{"formula": "SiHCl3 adsorbed on Si-terminated CoSi2(111) precovered with 16.1 Si per nm²", "case": "1.12 nm² cell", "xc": "rev-vdW-DF2", "adsorbate Cl–Si bond length [Å]": 2.05, "adsorbate Si–H bond length [Å]": 1.48}